Computed values

Crystal; Symmetry; Method; Remark; Result; experimental value
CdMnTe2; P4/mmm; DFT (PBE); not the ground state; "structural energy difference relative to the R3m form 131.8 meV/atom; Poisson's ratio from the Hill-averaged bulk and shear moduli 0.295; polycrystalline P-wave velocity 3.501 km/s; speed of sound (shear waves, polycrystal) 1.888 km/s; Debye temperature from elastic constants 209.8 K"; -
wurtzite beryllium telluride; -; GW (G₀W₀@PBE); -; computed lowest direct band-gap energy E_dir 3.792 eV; BeTe (F-43m): smallest direct gap = 4.1 eV (298 K)